crystal & symmetry & case & theory & strain energy per atom [meV per atom] & avg. in-plane stress (+ = tension) [GPa] \\
\hline
monoclinic TiSi2O6 & C2, #5 & (001) plane strained biaxially by -0.8% & PBEsol & 0.610 & -0.431 \\